{"formula": "UCuSb₂ (100) surface", "sg": "P4/nmm", "case": "t_film = 4.3 Å", "xc": "r2SCAN", "E_vac − EF [eV]": 4.60}
{"formula": "Ir₅Co₄ (100) surface", "sg": "I4/mmm", "case": "t_film = 7.8 Å", "xc": "HSE06", "remark": "not the ground state", "E_vac − EF [eV]": 4.31}
{"formula": "Ta₃GeSi₅ (001) surface", "sg": "C2", "case": "t_film = 13.2 Å", "xc": "r2SCAN", "E_vac − EF [eV]": 4.36}
{"formula": "MgHf₂Ni₄Al (101̄0) surface", "sg": "P3̄m1", "case": "t_film = 7.1 Å", "xc": "r2SCAN", "E_vac − EF [eV]": 3.91}
{"formula": "Mg₂B (112̄0) surface", "sg": "P3̄m1", "case": "t_film = 6.3 Å", "xc": "rVV10", "E_vac − EF [eV]": 3.75}
{"formula": "YGaI", "sg": "P3̄m1", "case": "isolated sheet, 2 monolayers", "xc": "rVV10", "E_vac − EF [eV]": 4.26}
{"formula": "Ti₂PdSi₂ (100) surface", "sg": "P4/mbm", "case": "t_film = 6.2 Å", "xc": "optB88-vdW", "E_vac − EF [eV]": 3.91}
{"formula": "TiTa₂Ru₄Al", "case": "thin (110)-oriented layer, t ≈ 9 Å, outermost Al atoms replaced with Ir", "xc": "r2SCAN", "E_vac − EF [eV]": 4.73}
{"formula": "Ag₈Cu (0001) surface", "sg": "P3̄1m", "case": "t_film = 20.8 Å", "xc": "r2SCAN", "E_vac − EF [eV]": 4.35}
{"formula": "CaPdBi (100) surface", "sg": "Pnma", "case": "t_film = 11.1 Å", "xc": "HSE06", "remark": "doubtful: the cells may differ in a second way, such as a distortion that only some of them made, so their differences needn't come from the stated change", "E_vac − EF [eV]": 3.91}
{"formula": "HfPtNiZn (100) surface", "sg": "I4̄m2", "case": "t_film = 4.0 Å", "xc": "PBEsol", "E_vac − EF [eV]": 4.33}
{"formula": "La₄SSe₅ (100) surface", "sg": "Immm", "case": "t_film = 6.5 Å", "xc": "r2SCAN", "E_vac − EF [eV]": 4.07}
{"formula": "CoNi₂Zn (112̄0) surface", "sg": "R3̄m", "case": "t_film = 5.0 Å", "xc": "HSE06", "remark": "doubtful: the run may have ended in a false, metastable or unconverged electronic or spin state", "E_vac − EF [eV]": 4.16}
{"formula": "HfCo₆Ga₅ (010) surface", "sg": "Cmmm", "case": "t_film = 12.2 Å", "xc": "r2SCAN", "E_vac − EF [eV]": 4.80}
{"formula": "LaAuZn₂Ge (100) surface", "sg": "I4mm", "case": "t_film = 4.2 Å", "xc": "AM05", "E_vac − EF [eV]": 3.47}
{"formula": "CaPt₂Ga₂", "case": "thin (100)-oriented layer, film thickness ~8 Å, plane indexed on the ordered lattice, Sr replacing the outermost Ca atoms", "xc": "PBEsol", "E_vac − EF [eV]": 3.67}
{"formula": "TaNbC (112̄0) surface", "sg": "P3m1", "case": "t_film = 7.8 Å", "xc": "LDA", "E_vac − EF [eV]": 3.83}
{"formula": "Au₂GeSb (112̄0) surface", "sg": "R3̄m", "case": "t_film = 4.0 Å", "xc": "HSE06", "remark": "doubtful", "E_vac − EF [eV]": 4.37}
{"formula": "Sc₆Ru₅Ge (001) surface", "sg": "Immm", "case": "t_film = 20.2 Å", "xc": "r2SCAN", "E_vac − EF [eV]": 4.04}
{"formula": "Hf₂TiMoN₂ (010) surface", "sg": "Amm2", "case": "t_film = 11.2 Å", "xc": "HSE06", "E_vac − EF [eV]": 3.72}
{"formula": "L10 VIr (101) surface", "sg": "P4/mmm", "case": "t_film = 13.1 Å", "xc": "MS-PBEl", "E_vac − EF [eV]": 4.42}
{"formula": "Ca2FeMoO6", "sg": "P21/c", "case": "(010) surface, 8.3 Å film", "xc": "PBEsol", "E_vac − EF [eV]": 4.31}
{"formula": "Hf₄Ru₅Sn (101) surface", "sg": "P4/mmm", "case": "t_film = 9.5 Å", "xc": "PBEsol", "E_vac − EF [eV]": 3.75}
{"formula": "ZrPdGe (010) surface", "sg": "Pnma", "case": "t_film = 7.9 Å", "xc": "PBEsol", "E_vac − EF [eV]": 4.32}